With r2SCAN+rVV10, we obtain for Hf(NMe2)4 adsorbed on fluorinated monoclinic HfO2(001), with 7.6 bridging F per nm² (coverage 0.95 per nm², intact) (remark: not checked against measurements; one of several forms of this termination; the surface is metastable, as it has a lower form) a ΔE_ads (negative means binding) of -3.54 eV.

With r2SCAN+rVV10, we obtain for a C atom (in CHF2; bonded to H and 2 F, and to Ru of the surface) of reacted CF2 (turned into CHF2 (with H from the slab, on Ru)) on ruthenium (0001) bearing a complete H adlayer in the fcc positions (adsorbate coverage of 0.99 per nm²) (remark: other products may be lower) a bond length d(C-H) of 1.09 Å, a min. C-F bond distance of 1.36 Å, a maximum C–F bond length of 1.40 Å, a r(C_ads–Ru_surf) of 2.13 Å and a z − z(top heavy atom of the adsorbate-free surface) of 2.2 Å.